orthorhombic CaNiSi (space group Pnma) by r2SCAN → total magnetic moment per atom 0.00 μB per atom
monoclinic CuSbS2 (space group C2/m) by PBE → total magnetic moment per atom 0.00 μB per atom
hexagonal Mo4TcP5 (space group P-6m2) by PBEsol → total magnetic moment per atom 0.00 μB per atom
monoclinic Tb2ThNi2 (space group C2/m) by BEEF-vdW (remark: 4f moments left out) → total magnetic moment per atom 0.00 μB per atom